Simulation summary

Crystal	Symmetry	Case	Method	d(Ti–F) in the lowest-energy structure found [Å]
Cu	Fm-3m	Ti-F pair (Ti on Cu's site and F on Cu's site), 108-site supercell	DFT (r2SCAN)	1.90